First-principles data

formula, space group, case, functional, density of states N(E) averaged over approximately EF ± 0.4 eV [states/eV per atom]
Nb11ReAl4, P1, middle pair, SOGGA11, 1.103